Crystal	Theory	Most stable charge with Fermi level in mid gap [e]	Highest stable charge [e]	Lowest stable charge [e]
isolated Ni adatom on a freestanding 2H-phase WS2 monolayer biaxially stretched by 2%	dielectric-dependent range-separated hybrid r2SCAN	0.00	1	0.00